DFT results

Compound	System	Method	Smallest distance between an oxygen atom and any molybdenum atom [Å]	Bader charge of the O solute [e]	O solute Voronoi volume [Å³]
interstitial O at the asymmetric 48.9° grain boundary (1 -4 0)/(-10 -2 7) (Σ51) in bcc Mo	site ranked 23 of 121 from the most stable by a learned potential, 0.81 solute atoms per nm²	r²SCAN	2.00	-1.24	11.7